First-principles data

r2SCAN on r2SCAN+rVV10 geometries run on bare (10-10) face of AlN, Cl atom (bonded to Si, and to Al of the surface) of intact adsorbed SiHCl3, coverage 1.08 × 10¹⁴ cm⁻² (remark: partly dissociated, with a bond stretched by over 18%; at best metastable, as a reacted form is lower) finished: Cl Bader charge (ground state) = -0.79 e, final-state Bader charge of Cl, including the core-hole charge = -0.04 e, adsorbate's uptake of Bader electrons in response to core ionisation (overstates the charge transfer) = 0.18